Simulation summary

Crystal, System, Method, Remark, Activation energy relative to the separately adsorbed reactants [eV]
reaction RuCl2(CO)3* + Si* → RuCl(CO)3* + SiCl* on the Ru(0001) surface, -, r2SCAN+rVV10//rev-vdW-DF2, "the same calculation in rev-vdW-DF2 missed its lab check; only an estimate, as no saddle converged; further bonds break past the saddle", 0.51
the reaction CH2CH(C)O* + O* → CHCH(C)O* + OH* on Rh(211), -, RPBE//rev-vdW-DF2, -, 1.82
reaction Mo(acac)* + O* → Mo* + CH3C(O)2CHC(CH3)O* on Mo(321), acac: acetylacetonate, RPBE//rev-vdW-DF2, "the barrier may be too low, as DFT didn't follow the whole path", 2.64